crystal	method	remark	result
P/InAs(110) (single adatom, bare surface)	r2SCAN+rVV10	this method missed its lab check on barriers; a lower route may have been missed; the adatom is metastable, as it's lower once it enters or rearranges the surface; it may sink or react before it hops	ΔE_hop, second easiest direction 1.191 eV
Co/GaAs(110) (single adatom, bare surface)	rev-vdW-DF2	the same calculation in r2SCAN+rVV10 missed its lab check on barriers; the adatom is metastable, as it's lower once it enters or rearranges the surface; it may sink or react before it hops; it lies within the top layers, so is no ordinary adatom; the saddle lies beneath the surface	ΔE_hop, second easiest direction 0.669 eV
a single Si adatom on Ir(110)	GGA-PBEsol	the same calculation in r2SCAN+rVV10 missed its lab check on barriers; a lower route may have been missed	ΔE_hop, second easiest direction 1.218 eV
single Pt adatom on a bare wurtzite ZnO (10-10) slab	r2SCAN+rVV10	this method missed its lab check on barriers; the adatom is metastable, as it's lower once it enters or rearranges the surface; the program warned about an electronic state	ΔE_hop, second easiest direction 1.332 eV
single ruthenium adatom on one pseudomorphic layer of Ru on W(110)	RPBE	not checked against measurements; a lower route may have been missed; it may sink or react before it hops; the clean slab's structure differs between functionals; the added element's arrangement is assumed	ΔE_hop, second easiest direction 1.120 eV; E_a for exchange with a surface atom 0.292 eV